| Crystal | Case | Method | Nearest-neighbor Mg-N distance (charge state +1) [Å] | off-centre displacement of the Mg atom at charge +1 [Å] |
|---|---|---|---|---|
| wurtzite AlN | Mg at the Al position | DD-RSH-CAM | 1.96 | 0.12 |